Si-H bond breaking by aqueous NH2O⁻ etchant on silicon (SiH2(SiH3)-H cluster model), with 3 extra explicit water molecules and 1 M etchant, via an associative route
functional: DLPNO-CCSD(T)/CBS//B3LYP-D4 plus ωB97M-V/SMD solvation
remark: this method missed its lab check
ΔG‡(25 °C, largest rise from reactants or any earlier minimum): 78.0 kJ mol⁻¹
lg(k/s⁻¹) per bond from Eyring theory at 25 °C and c(etchant) = 1 mol/L: -0.9